Calculated properties

Trimethylaluminium adsorbed on a full inhibitor layer of (dimethylamino)trimethylsilane (bound by SiMe3(NMe2) + H* → SiC3H9* + C2H7N; 2.8 per nm²), less one molecule per cell, on non-crystalline SiO2 with 4.1 surface OH groups per square nanometer (1.45 nm² surface unit cell) was studied in r2SCAN+rVV10 (remark: not checked against measurements; one patch of a glass that a learned potential made; the slab has a lower form), where its molecular ΔE_ads (negative for binding) equals -0.96 eV.